First-principles data

formula  symmetry  theory  remark  result
cubic Mo3Ta  Fm-3m, cubic  r2SCAN+SOC  -  D(E) averaged from about 0.2 eV below to about 0.2 eV above E_F 0.479 states/eV per atom; mean Fermi velocity ⟨v_F⟩ 6.916 10⁵ m/s
orthorhombic CdZnLa2Cs2Se6  Amm2, orthorhombic  PET-OMat-S+D3(BJ) (machine-learned potential)  -  atomic volume 32.6 Å³/atom
tetragonal ZnBeGeTe4  I-4, tetragonal  PET-MAD-S 1.6 (machine-learned potential)  -  minimum optical phonon frequency ω_min at the Γ point (imaginary modes negative) 67.15 cm⁻¹
cubic PdSrF6  Fm-3m, cubic  DFT-r2SCAN  doubtful  directionally averaged hole effective mass (harmonic mean) 5.850 m₀